Task: estimate the r2SCAN result for the (001) surface of Mg5ZnGa6 [Immm] (19.0 Å film).
Answer: electronic DOS in a window of about ±0.2 eV centered on the Fermi energy 0.357 states/eV per atom

Q: What does PBEsol give for the (0 0 1) PoSe3 surface [Im-3m, cubic] (17.6-Å-thick slab)?
A: The electronic DOS in a window of about ±0.2 eV centered on the Fermi energy is 0.622 states/eV per atom.